Calculated properties

Crystal; System; Method; Remark; Quadrupole coupling C_Q of ¹⁷O [MHz]
amorphous InGaZnO4; "O atom (bonded to 1 In, 1 Ga and 1 Zn; 3.29 Å from the defect) at an O vacancy (charge +2; the missing O was bonded to 1 In, 1 Ga and 2 Zn; nearest metals Zn at 1.9 Å, Ga at 2.4 Å, Zn at 2.5 Å, In at 2.6 Å and Ga at 3.4 Å)"; LAK on r2SCAN geometries; "such values missed their lab check; a learned potential made the glass; includes a lasting rearrangement of the glass"; 3.60